DFT results

formula	functional	remark	Eb for penetration through the sheet, from the landing site [eV]
one Sb atom on free-standing graphene with a divacancy whose 4 rim atoms are replaced by N and O in turn	rev-vdW-DF2 on r2SCAN+rVV10 geometries	not checked against measurements	2.30
single Hf atom on freestanding pristine monolayer 1H-WS2	RPBE on r2SCAN+rVV10 geometries	not checked against measurements; a trap on the path costs more to leave; assumes that the spin changes freely	3.57